{"formula": "the second transition state in the aqueous cleavage of the Si-O bond of Si(C6H5)(OH)2-OSiH3 (a cluster model of a low-k film or a silane's monolayer) by OH⁻", "case": "3 further explicit waters, etchant at 1 mol/L, associative path; at this point: Si-O breaks", "xc": "B3LYP-D4/C-PCM", "Si-O distance (bond to the leaving group) [Å]": 2.292, "magnitude of the imaginary frequency [cm-1]": 176}